Calculated properties

Q: What does PBE+D3(BJ) give for Janus PtSSe?
A: The a-axis length is 3.677 Å, the lattice constant c is 4.702 Å, the mass per unit volume is 9.232 g cm⁻³, the ⟨d$_{NN}$⟩ is 2.450 Å and the mean spacing of neighbouring layers is 4.702 Å.

Q: What does DFT-r2SCAN give for nitrogen on the carbon site in ScAlCO in R-3m (on 1 of 8 sublattice sites)?
A: The a-axis length is 3.257 Å, the lattice constant c is 30.18 Å, the average bond length at the dopant site (3 nearest neighbors) is 1.980 Å and the ΔV/V (per-atom volumes) is -0.768 %.

Task: estimate the DFT-PBE result for oxygen on the nitrogen site in B1 HfN (on 1 of 16 sublattice sites).
Answer: a-axis length 4.552 Å, average bond length at the dopant site (6 nearest neighbors) 2.377 Å and ΔV/V (per-atom volumes) 0.289 %

Task: estimate the DFT-PBE result for tin on the gallium site (site 1 of 2) in InGa$_2$Bi$_3$ in P3m1 (with 25% tin).
Answer: a-axis length 4.738 Å, lattice constant c 11.60 Å, average bond length at the dopant site (4 nearest neighbors) 2.991 Å and ΔV/V (per-atom volumes) 5.043 %

Task: estimate the DFT-PBEsol result for Y substituting for Tb in TbLaCo4 in F-43m (1 in 4).
Answer: a-axis length 7.060 Å, average bond length at the dopant site (16 nearest neighbors) 2.967 Å and ΔV/V (per-atom volumes) 0.526 %

Q: What does DFT-r2SCAN give for WTaGe$_2$Si$_2$ in F222?
A: The a-axis length is 4.747 Å, the b lattice parameter is 8.788 Å, the lattice constant c is 8.635 Å, the mass per unit volume is 10.44 g cm⁻³, the ⟨d$_{NN}$⟩ is 2.541 Å and the mean separation ⟨d⟩ between tungsten and its 14 closest neighbors is 2.903 Å.

Task: estimate the DFT-PBE result for niobium on the vanadium site in Ti$_2$VCN$_2$ in P-3m1 (on 1 of 4 sublattice sites).
Answer: a-axis length 3.011 Å, lattice constant c 7.398 Å and average bond length at the dopant site (6 nearest neighbors) 2.139 Å

Q: What does DFT-PBEsol give for F substituting for O (site 2 of 6) in TiSiO4 in P2 (1 in 24)?
A: The a-axis length is 5.846 Å, the b lattice parameter is 5.340 Å, the lattice constant c is 9.263 Å, the average bond length at the dopant site (2 nearest neighbors) is 1.928 Å and the ΔV/V (per-atom volumes) is 0.983 %.